First-principles data

DFT (PBEsol) run on cadmium metastannate in R32, #155, -3% biaxial strain in the (0001) plane (remark: doubtful) finished: hole mass (harmonic mean over directions) = 1.384 m_e, energy relative to the unstrained cell = 21.57 meV/atom
DFT (r2SCAN) run on Ti2PbCaO6 in P4/mmm, #123 (remark: doubtful: it includes the strain energy of another functional's geometry) finished: energy of formation = -2.99 eV/atom